DFT results

According to r²SCAN, an O atom (bonded to 1 In and 2 Zn at 1.89 to 2.03 Å) in reduced-density amorphous InGaZnO₄ (ρ = 4.75 g cm⁻³) (defect-free, quenched sample 7) (remark: such values missed their lab check; a learned potential made the glass) has a quadrupole coupling C_Q of ¹⁷O of 5.52 MHz and a field-gradient asymmetry η of 0.41.